Crystal & Space group & Case & Theory & Calculated smallest direct gap [eV] \\
\hline
Zn$_{3}$InGaO$_{6}$ & R3m & +3% uniaxial strain along [0001] & r2SCAN meta-GGA & 1.279 \\